Computed values

formula & symmetry & system & method & remark & result \\
\hline
ottemannite Sn2S3 & Pnma & gap: HSE06, wavelength: 589, thickness: 500 & r2SCAN+rVV10 with independent particles and HSE06's gap, where absorption reaches 1 per μm & by direct transitions alone, 0.15 eV above the indirect gap & optical absorption edge taken at α = 1 μm⁻¹ 1.39 eV \\
Cs2TiP2 & Ibam & - & GGA-PBE & - & net magnetization 0.00 μB per atom \\
half-Heusler PtTiGe & #216 & - & r²SCAN & - & crystal density 9.97 g/cm³; formation energy with respect to competing phases -232 meV atom⁻¹; crystal binding energy relative to isolated atoms 5.72 eV atom⁻¹ \\
cubic tantalum rhenium telluride TaReTe & #216 & - & r²SCAN & - & net magnetization 0.00 μB per atom \\
Li5Mg3N4 & P-43m & - & r²SCAN & - & crystal density 2.24 g/cm³; formation energy with respect to competing phases 89 meV atom⁻¹; crystal binding energy relative to isolated atoms 3.28 eV atom⁻¹; total DOS at the Fermi energy 0.40 per eV per atom \\
orthorhombic gallium niobium bromide GaNbBr$_{8}$ & #59 & - & r2SCAN+rVV10 & - & net magnetization 0.00 μB per atom \\
tetragonal yttrium cobalt boride YCo$_{4}$B$_{4}$ & #137 & - & GGA-PBE & - & E$_{form}$ -0.51 eV atom⁻¹ \\
Li2MgSnSe4 & Pc & - & r2SCAN+rVV10 & - & atomic volume 25.5 Å3/atom \\